DFT results

[DFT (PBE)] trigonal GaAl2P3 (11-20) [P3m1], 9.7 Å film: valence band maximum below the vacuum level = 5.58 eV
[DFT (PBE)] Si2N2O [Cmc21], (010) surface, 11.0 Å film: valence band maximum below the vacuum level = 6.78 eV
[hybrid DFT (HSE06)] tetragonal SrCaPBr (1 1 0) [P4/mmm], 9.2 Å film: valence band maximum below the vacuum level = 3.68 eV
[DFT (PBE)] GeSe, neutral Se vacancy in a sheet, 36-atom cell: valence band maximum below the vacuum level = 4.48 eV